First-principles data

Y₂ScMg [Imm2, no. 44] by r²SCAN → quadrupole coupling size (Mg) 0.508 MHz, highest NQR line (Mg) 0.146 MHz